The reaction [CH3S]* + Hf(NMe2)4 → NMe2* + [CH3S]Hf(NMe2)3 (Hf(NMe2)4 = tetrakis(dimethylamido)hafnium) at a full inhibitor layer of methanethiol (bound by MeSH → CH3S* + ½ H2; 8.1 per nm²) on bare W(110) (1.48 nm² cell, gas at 10 Pa) was studied in transition-state theory on optB88-vdW//r²SCAN+rVV10 (remark: not checked against measurements; from a constrained structure, not a true saddle; with estimated vibrations), where its log10 of the rate constant from the adsorbed state in s⁻¹ at 250 °C equals -40.5. Within transition-state theory on HSE06-D3(BJ)//r²SCAN+rVV10, the reaction [C4H12NSi]* + Ru(acac)2(CO)2 → [C4H12NSi]Ru(acac)2(CO)* + CO (Ru(acac)2(CO)2 = bis(acetylacetonato)dicarbonylruthenium) at a full inhibitor layer of bis(dimethylamino)dimethylsilane (bound by SiMe2(NMe2)2 + H* → SiC4H12N* + C2H7N; 0.7 per nm²) on methylated a-SiO₂ (SiOCH model) with 2.8 Si-CH₃ and 1.4 OH per nm² (1.45 nm² cell, gas at 10 Pa) (remark: not checked against measurements; one patch of a glass that a learned potential made; the slab may have a lower form; with estimated vibrations) is found to have a log10 of the rate constant from the adsorbed state in s⁻¹ at 250 °C of -10.6. Within transition-state theory on rev-vdW-DF2//r²SCAN+rVV10, the reaction Ru(chd)(CO)3 → RuC9H8O3(NH2)* (in which the surface's Si-N bond parts, with what it took from the surface in brackets; Ru(chd)(CO)3 = tricarbonyl(1,3-cyclohexadiene)ruthenium) on a-Si₃N₄ slab terminated by NH₂ (4.3 nm⁻²) and NH (4.3 nm⁻²) (1.16 nm² cell, gas at 10 Pa) (remark: this method missed its lab check on sticking probabilities; its edge-sharing tetrahedra may be unusually reactive; one patch of a glass that a learned potential made; the slab has a lower form; with estimated vibrations) is found to have a log10 of the rate constant from the adsorbed state in s⁻¹ at 250 °C of -4.8. Within transition-state theory on ωB97M-V//r²SCAN+rVV10, the reaction [C5H7O2]* + Hf(NMe2)4 → NMe2* + [C5H7O2]Hf(NMe2)3* (Hf(NMe2)4 = tetrakis(dimethylamido)hafnium) at a full inhibitor layer of acetylacetone (enol) (bound by Hacac + OH* → C5H7O2* + H2O; 3.6 per nm²) on amorphous Al2O3 with 7.2 OH per nm² (1.11 nm² cell, gas at 10 Pa) (remark: not checked against measurements; a higher saddle may lie on the way; from a constrained structure, not a true saddle; one patch of a glass that a learned potential made; the slab has a lower form; with estimated vibrations) is found to have a log10 of the rate constant from the adsorbed state in s⁻¹ at 250 °C of 0.3. The reaction Ru(EtCp)* + H2 → RuH(EtCp)* + H* (with that H on an atom that held the fragment) on a-HfO₂ (6.7 OH/nm²) after the reaction O-H* + Ru(EtCp)2 → O-Ru(EtCp)* + EtCpH (1.19 nm² cell, gas at 10 Pa) was studied in transition-state theory on optB88-vdW//r²SCAN+rVV10 (remark: not checked against measurements; one patch of a glass that a learned potential made; the adsorbed molecule has a nearly broken bond; the reference surface relaxed to a lower form; with estimated vibrations), where its log10 of the rate constant from the adsorbed state in s⁻¹ at 250 °C equals 6.0.